According to DFT-HSE06, Lu on Hf's site next to a vacancy of O in monoclinic HfO2 (space group P21/c) (in its lowest form at each charge) (remark: not checked against measurements) has a lowest principal value of the elastic dipole tensor for q = +1, EF = E_VBM (positive = expansive) of 2.6 eV, a median eigenvalue of Pij for q = +1 and EF = Ev (positive = lattice expansion) of 6.0 eV and a largest elastic dipole eigenvalue at charge +1, Fermi energy at the valence-band maximum (positive if the lattice expands) of 6.8 eV.